DFT results

| formula | case | theory | remark | result |
|---|---|---|---|---|
| amorphous Ga-Zn-O with Ga:Zn = 1:2 | Zn atom (with a share of the trapped electrons; neighbours O at 1.96, 1.99 and 2.07 Å; nearest metal Ga at 2.55 Å; 1.65 Å from the defect) at an O vacancy (charge 0; the missing O was bonded to 1 Ga and 3 Zn; nearest metals Ga at 1.4 Å, Zn at 1.6 Å, Zn at 2.2 Å, Zn at 2.3 Å and Zn at 3.2 Å) | r2SCAN meta-GGA | such values missed their lab check; a learned potential made the glass | quadrupole coupling C_Q of ⁶⁷Zn 9.5 MHz; field-gradient asymmetry η 0.45 |
| amorphous Ga-Zn oxide (Ga:Zn = 1:5) | Zn atom (bonded to 4 O; 2.75 Å from the defect) at interstitial H (charge +1; as a hydroxyl; nearest metals Zn at 2.3 Å, Zn at 2.5 Å, Zn at 2.5 Å, Zn at 2.6 Å and Zn at 2.7 Å) | LAK on r2SCAN geometries | such values missed their lab check; a learned potential made the glass | quadrupole coupling C_Q of ⁶⁷Zn 24.2 MHz |